DFT results

Within r²SCAN, the silver mercury aluminum oxide Ag$_{15}$Hg$_2$Al$_{15}$O$_{32}$ [Cm] is found to have a formation enthalpy of -2.0 eV/atom. Within r²SCAN, a neutral O vacancy in Ag2Ru2O7 [Fd-3m] (O-rich) is found to have an energy of formation of 1.1 eV. Within r²SCAN, the (01-1) CuGeP$_{14}$ surface [P-1] is found to have a valence band maximum below the vacuum level of 5.3 eV. Within r2SCAN+rVV10, HgTe (mercury telluride) [P2$_1$/m] (NM calculation) is found to have a formation enthalpy of -0.1 eV/atom. As measured, HgTe (F-43m) has a formation enthalpy of -7.6 kcal/mol (298 K). Within r2SCAN+rVV10, Li3InSiSe5 [Pna21] is found to have a ρ$_{calc}$ of 3.88 g/cc, a formation energy with respect to competing phases of 2 meV per atom and a cohesive energy per atom of 3.60 eV/atom. Within r²SCAN, a (211)-oriented surface of calcium ruthenium germanide CaRuGe$_3$ [Pm-3n] is found to have an E$_{surf}$ of 1.2 J m⁻². Within r2SCAN+U, TlCrO$_4$Cl [P4/n] is found to have a total magnetic moment per atom of 0.0 μB per atom. Sr7Mn6O18(O2) [Amm2] was studied in r²SCAN, where its rigidity modulus equals 42 GPa and its E equals 108 GPa. Within r2SCANh, Sc$_2$TeSe$_2$ [Immm] is found to have a computed bandgap energy of 1.6 eV. LiBeP [P4/nmm] was studied in the study of doping limits (r2SCAN+rVV10, against HSE06's band edges), where its E$_{pin}$(p-type) − E$_{VBM}$ equals -0.73 eV and its E$_C$ − E$_F$ at the n-type doping limit equals 0.32 eV. Within r2SCAN+rVV10, GeSbSe$_2$Br [R-3m] is found to have a total magnetic moment per atom of 0.0 μB per atom. Ni4GaAl3 [P6/mmm] was studied in r²SCAN, where its mean atomic volume equals 14 Å^3/atom. the sodium strontium iridium oxide NaSr$_2$IrO$_6$ [P2$_1$/c] was studied in r²SCAN, where its largest atomic magnetic moment equals 0.74 Bohr magnetons, its net magnetization equals 0.00 T and its FM stabilisation energy against the most favourable competing order equals -5 meV per magnetic atom. A (210)-oriented surface of Ni$_2$ZnAl intermetallic [Fm-3m] (NM calculation) was studied in r²SCAN, where its E$_{surf}$ equals 2.1 J m⁻². the potassium lithium gadolinium hydride K$_2$LiGdH$_6$ [Fm-3m] was studied in r²SCAN, where its mean atomic volume equals 16 Å^3/atom. Within r²SCAN, the hafnium titanium nitride Hf$_5$Ti$_2$N$_8$ [Immm] is found to have a rigidity modulus of 183 GPa and an E of 444 GPa. Within r2SCAN+U, the lithium molybdenum oxide LiMoO$_2$ [R-3m] is found to have a rigidity modulus of 36 GPa and an E of 98 GPa. ScNi4As2 [Cmmm] was studied in r²SCAN, where its formation enthalpy equals -0.4 eV/atom. Na$_3$CuSc$_2$In$_2$S$_8$ [P2/m] was studied in r2SCAN+rVV10, where its rigidity modulus equals 38 GPa and its E equals 94 GPa. Within r²SCAN, ordered Cs$_{0.5}$Li$_{0.5}$CaTcO$_5$ [P4/nmm] is found to have a mean atomic volume of 17 Å^3/atom. NdBeSiBN$_4$ [P31c] was studied in r²SCAN (remark: 4f moments left out), where its total magnetic moment per atom equals 0.0 μB per atom. Within r²SCAN, Nb$_2$O$_3$ (niobium(III) oxide) [C2/c] is found to have a computed bandgap energy of 0.0 eV. Within GGA-PBEsol, BaBiO3 [P-1] is found to have a formation enthalpy of -1.8 eV/atom. AsTe$_3$ [P-1] was studied in r2SCAN+rVV10, where its rigidity modulus equals 12 GPa and its E equals 29 GPa.